First-principles data

## Y₄As₃S (I4/mmm)
r2SCAN results
resistivity times mean free path along worst axis: 29.9 ×10⁻¹⁶ Ω m²

## Fe₃B₄ (Immm)
r2SCAN results
resistivity times mean free path along worst axis: 60.2 ×10⁻¹⁶ Ω m²

## Fe₂Pt₃Cu₂ (Cmmm)
r2SCAN results
resistivity times mean free path along worst axis: 17.8 ×10⁻¹⁶ Ω m²
spin polarisation of current: 34 %

## Y₃Sc₃NiTe₂ (P6̄2m)
r2SCAN results
resistivity times mean free path along worst axis: 43.4 ×10⁻¹⁶ Ω m²
spin polarisation of current: 33 %

## Ca₃Pt₄In₇ (C2/m)
r2SCAN results
resistivity times mean free path along worst axis: 28.9 ×10⁻¹⁶ Ω m²

## Li4Pd2TlGe (P-4m2)
r2SCAN results
resistivity times mean free path along worst axis: 13.4 ×10⁻¹⁶ Ω m²

## LiCeZrS₄ (Imma)
r2SCAN results
resistivity times mean free path along worst axis: 573 ×10⁻¹⁶ Ω m²
spin polarisation of current: 23 %

## BiSb₁₁ (Cm)
r2SCAN+rVV10 results
resistivity times mean free path along worst axis: 124 ×10⁻¹⁶ Ω m²

## YbPtGa (Pnma)
r2SCAN results
resistivity times mean free path along worst axis: 24.0 ×10⁻¹⁶ Ω m²

## YIrPO (P4/nmm)
r2SCAN results
resistivity times mean free path along worst axis: 604 ×10⁻¹⁶ Ω m²

## Y₂MnSi (Amm2)
r2SCAN results
resistivity times mean free path along worst axis: 67.6 ×10⁻¹⁶ Ω m²
spin polarisation of current: -20 %

## Pu7AsCl12 (R-3)
r2SCAN+U results
resistivity times mean free path along worst axis: 578 ×10⁻¹⁶ Ω m²
spin polarisation of current: 100 %

## Ag₂ZnIn (P4/mmm)
r2SCAN results
resistivity times mean free path along worst axis: 16.6 ×10⁻¹⁶ Ω m²

## Sc3SiSe (P21/m)
r2SCAN results
resistivity times mean free path along worst axis: 29.3 ×10⁻¹⁶ Ω m²
spin polarisation of current: 1 %

## La₃AgN (Pnma)
r2SCAN+rVV10 results
resistivity times mean free path along worst axis: 41.3 ×10⁻¹⁶ Ω m²

## La2ZrZn (P4mm)
r2SCAN results
resistivity times mean free path along worst axis: 52.2 ×10⁻¹⁶ Ω m²

## Sr₂Pd₃SnAs₄ (P4̄m2)
r2SCAN results
resistivity times mean free path along worst axis: 71.1 ×10⁻¹⁶ Ω m²

## Y₄MgSe₅ (I4/m)
r2SCAN results
resistivity times mean free path along worst axis: 27.4 ×10⁻¹⁶ Ω m²

## TiRh₃Ga₂ (Cmmm)
r2SCAN results
resistivity times mean free path along worst axis: 36.9 ×10⁻¹⁶ Ω m²

## La8PdSn2 (C2/m)
r2SCAN results
resistivity times mean free path along worst axis: 39.8 ×10⁻¹⁶ Ω m²

## HfZrC (C2/m)
r2SCAN results
resistivity times mean free path along worst axis: 27.5 ×10⁻¹⁶ Ω m²

## La₂Pt₅Cu₅ (Pmmm)
r2SCAN results
resistivity times mean free path along worst axis: 21.0 ×10⁻¹⁶ Ω m²

## Gd₂CCl (R3̄m)
r2SCAN results
resistivity times mean free path along worst axis: 57.1 ×10⁻¹⁶ Ω m²
spin polarisation of current: 15 %

## La₃PtIn₁₁ (P4/mmm)
r2SCAN results
resistivity times mean free path along worst axis: 36.6 ×10⁻¹⁶ Ω m²

## Pd8AgGa2 (C2/m)
r2SCAN results
resistivity times mean free path along worst axis: 16.3 ×10⁻¹⁶ Ω m²

## CrNi₆Ir (I4/mmm)
r2SCAN results
resistivity times mean free path along worst axis: 8.32 ×10⁻¹⁶ Ω m²
spin polarisation of current: -41 %

## Nb₃Ru₄Ga (R3̄m)
r2SCAN results
resistivity times mean free path along worst axis: 30.4 ×10⁻¹⁶ Ω m²
spin polarisation of current: 24 %

## Y2Pd4AlSn3 (P-4m2)
r2SCAN results
resistivity times mean free path along worst axis: 21.2 ×10⁻¹⁶ Ω m²

## BaRh₃As₂ (C2/m)
r2SCAN results
resistivity times mean free path along worst axis: 60.2 ×10⁻¹⁶ Ω m²

## TiPt₅Ga (P4/mmm)
r2SCAN results
resistivity times mean free path along worst axis: 33.5 ×10⁻¹⁶ Ω m²

## VCo₆Al₅ (Cmmm)
r2SCAN results
resistivity times mean free path along worst axis: 79.7 ×10⁻¹⁶ Ω m²

## VNi₆Rh₂ (C2/m)
r2SCAN results
resistivity times mean free path along worst axis: 12.7 ×10⁻¹⁶ Ω m²
spin polarisation of current: 12 %